{"formula": "ScHf4P5", "sg": "R-3m, no. 166", "xc": "r2SCAN", "shear modulus [GPa]": 83.7, "Young's modulus [GPa]": 209, "Poisson ratio": 0.25, "density [g/cm³]": 8.44, "hydrostatic bulk modulus [GPa]": 140, "universal anisotropy index": 1.2}
{"formula": "MgPt2Al9", "sg": "I4_1/amd, no. 141", "xc": "r2SCAN", "colour CIELAB (L*)": 85, "colour CIELAB (a*)": 1, "colour CIELAB (b*)": -1, "colour CIELAB (C*)": 2}
{"formula": "Be5Te3Se2", "sg": "I-4m2, no. 119", "xc": "r2SCAN", "gap slope with pressure [meV/GPa]": -41.6, "calculated gap slope with log volume [eV]": 2.76, "calculated least direct gap slope with log volume [eV]": 2.73, "hydrostatic bulk modulus [GPa]": 66.3}
{"formula": "TaNi3Pd2", "sg": "Cmmm, no. 65", "xc": "r2SCAN", "bulk modulus [GPa]": 216}
{"formula": "Na2Sr2Tl", "sg": "I4/mmm, no. 139", "xc": "r2SCAN", "mean Bader charge (Na) [e]": 0.17, "mean Bader charge (Sr) [e]": 1.06, "mean Bader charge (Tl) [e]": -2.46}
{"formula": "Pd12Au3Zn", "sg": "P4/mmm, no. 123", "xc": "r2SCAN", "formation energy [eV per atom]": -0.13}
{"formula": "CrPd3Cu2", "sg": "Cmmm, no. 65", "xc": "r2SCAN", "magnetic moment [μB per atom]": 0.00}
{"formula": "La3Ag11", "sg": "Immm, no. 71", "xc": "r2SCAN", "interband ε2 (3 eV)": 6.4, "interband ε2 (5 eV)": 6.6}